Simulation summary

At the DFT (r2SCAN) level, intermetallic Sc6Co2In in Immm, no. 71 shows a 3d orbital population per Sc atom (occupied states) of 1.8, an E_F-referenced center of mass of the occupied Sc 3d partial DOS of -1.37 eV, a 3d orbital population per Co atom (occupied states) of 8.0, an E_F-referenced center of mass of the occupied Co 3d partial DOS of -1.89 eV, a 5s orbital population per In atom (occupied states) of 1.3 and an E_F-referenced center of mass of the occupied In 5s partial DOS of -5.84 eV. According to DFT (r2SCAN), intermetallic CoNi5 in Cmmm, no. 65 has a 3d orbital population per Co atom (occupied states) of 7.7, an E_F-referenced center of mass of the occupied Co 3d partial DOS of -2.93 eV, a 3d orbital population per Ni atom (occupied states) of 8.8 and an E_F-referenced center of mass of the occupied Ni 3d partial DOS of -2.46 eV.